compound & case & functional & remark & nearest-neighbor distance from the molecule's Cl to surface Ti [Å] & z-position of the precursor Mo relative to the top heavy atom of the undisturbed layer [Å] & net Bader charge of the adsorbed molecule [e] \\
\hline
bare TiN(100) & MoCl5 adsorbed on a full inhibitor layer of diethyl disulfide (bound by Et2S2 → 2 C2H5S*; 2.8 per nm²), less one molecule per cell,, 1.78 nm² cell & r2SCAN+rVV10 & the adsorbed precursor is ionized, so this holds only at about one per cell & 3.39 & 0.8 & -0.88 \\